Calculated properties

With HSEsol, we obtain for vanadium digermanide (VGe₂) (space group I4/mmm, No. 139) a theoretical band gap of 0.00 eV.

Calculations on MoNb (space group Fd-3m, No. 227) with DFT-HSE06 yield a theoretical band gap of 0.00 eV.

Calculations on VSn3 (space group I4/mmm) with HISS yield a magnetic moment per atom of 0.80 μB per atom.

With PET-MAD-S 1.6 (machine-learned potential), we obtain for B₄AlP₃As₂ (space group R3m, No. 160) a formation enthalpy of -0.23 eV per atom.

Calculations on ZnCu6Si (space group P-6m2) with DFT-r2SCAN yield a volumetric mass density of 8.407 g/cc, a mean NN distance of 2.537 angstrom, a lattice parameter a of 5.107 angstrom, a lattice parameter c of 4.152 angstrom and a mean distance d_avg of the 12 nearest atoms from the Zn site of 2.553 angstrom.

With DFT-r2SCAN, we obtain for Y₂O (space group P6₃mc, No. 186) a mean atomic volume of 20.6 A^3/atom.

Calculations on HgZn4Te5 (space group R3m) (at 1 GPa) with DFT-HSE06 yield a theoretical lowest direct bandgap of 1.358 eV.

Calculations on NiPtAl₂ (space group P4/mmm, No. 123) (lattice parameters set to RuPtAl₂ values) with DFT-PBEsol yield a DOS near EF (about ±0.2 eV) of 0.404 states/eV per atom, an average vF of 7.007 10⁵ m/s and a largest local spin magnetic moment μ_spin of 0.000 Bohr magnetons.

With MACE-MPA-0 (machine-learned potential), we obtain for HfNb₃S₈ (space group C2/m, No. 12) (remark: doubtful: it includes the strain energy of another functional's geometry) a formation enthalpy of -1.10 eV per atom.

With PET-OMat-S+D3(BJ) (machine-learned potential), we obtain for CdBe₇S₅Se₃ (space group P3m1, No. 156) a formation enthalpy of -0.89 eV per atom.

With DFT-r2SCAN, we obtain for CaY₂InC (space group P4/mmm, No. 123) a formation enthalpy of -0.50 eV per atom.

With DFT-PBEsol, we obtain for TiNiGe (space group Pnma, No. 62) a formation enthalpy of -0.75 eV per atom.

Calculations on chalcopyrite CuGaSe2 (space group I-42d) (+0.75% biaxial strain in the (110) plane) with HSEsol yield a theoretical band gap of 1.36 eV. As measured, unstrained CuGaSe2 (chalcopyrite, I-42d) has a band gap of 1.7 eV (298 K).

Calculations on Mn3Mo (space group Immm) (-0.8% biaxial strain in the (001) plane) with optB86b-vdW yield a DOS near EF (about ±0.2 eV) of 1.387 states/eV per atom, an average vF of 2.452 10⁵ m/s, a spin polarization P close to the Fermi level of 45.21 % and a largest local spin magnetic moment μ_spin of 1.499 Bohr magnetons.

With DFT-HSE06, we obtain for L21 Co₂FeIn a theoretical band gap of 0.00 eV.

Calculations on ordered SrAgP₀.₅As₀.₅ (space group Amm2, No. 38) with PET-OMat-S (machine-learned potential) yield a mean atomic volume of 24.7 A^3/atom.

Calculations on sulfur dioxide (SO₂) (space group P2₁2₁2₁, No. 19) (8 GPa) with r²SCAN+D3(BJ) yield a lowest q = 0 optical phonon frequency ν_opt (minus sign if imaginary) of 101.1 1/cm.

Calculations on AgAuCuTaTe₄ (space group P222, No. 16) with DFT-PBEsol yield a conduction-band effective mass of 0.83 m₀.

Calculations on Sr₃Ag₂Sn₂P₄ (space group P-3m1, No. 164) with PET-OMat-S (machine-learned potential) yield a formation enthalpy of -0.51 eV per atom.

With MACE-MPA-0 (machine-learned potential), we obtain for La₃As₂Sb (space group P-3m1, No. 164) a bulk modulus B of 57 GPa.

Calculations on SrCuAsF (space group P4/nmm, No. 129) with MS-PBEl yield a mean atomic volume of 18.6 A^3/atom.

Calculations on Ba₂TiSnS₆ (space group R-3, No. 148) with DFT-r2SCAN yield a mean atomic volume of 23.9 A^3/atom.

Calculations on TiPS (space group Immm, No. 71) with PET-OMat-S (machine-learned potential) yield a mean atomic volume of 15.5 A^3/atom.

Calculations on Rb₂Na₂TiSe₄ (space group C222, No. 21) with DFT-HSE06 yield a theoretical band gap of 2.93 eV.

Calculations on MgHfSiO₅ (space group Cc, No. 9) (4 GPa) with DFT-r2SCAN yield a longest Mg–X distance (X = first-shell neighbor) of 2.131 angstrom and a volumetric change of -3.242 %.

With DFT-PBEsol, we obtain for Hf₃CN₂ (space group P-3m1, No. 164) (remark: doubtful: two programs disagree under PBEsol) a formation enthalpy of -1.63 eV per atom.

With DFT-r2SCAN, we obtain for IrAl₇ (space group Pmmm, No. 47) a mean atomic volume of 15.1 A^3/atom.

With MACE-MPA-0 (machine-learned potential), we obtain for In3NAsSb (space group P3m1) a Hill shear modulus of 14.21 GPa, a Hill-averaged Young's modulus of 39.13 GPa, a C11 of 69.93 GPa, a C12 of 39.59 GPa, a C13 of 41.93 GPa and a C33 of 94.97 GPa.

With DFT (LDA), we obtain for CdTl4P4S (space group R3m) a mean atomic volume of 26.1 A^3/atom.

With SevenNet-0 (machine-learned potential), we obtain for Ag₃SO₄F (space group P-43m, No. 215) a lowest q = 0 optical phonon frequency ν_opt (minus sign if imaginary) of 30.14 1/cm.

Calculations on Rb₂CsTeH (space group P4/mmm, No. 123) with DFT-PBEsol yield a bulk modulus B of 14 GPa.

Calculations on ScLiTe₂ (space group R3m, No. 160) with DFT-PBEsol yield a C44 of -1.49 GPa.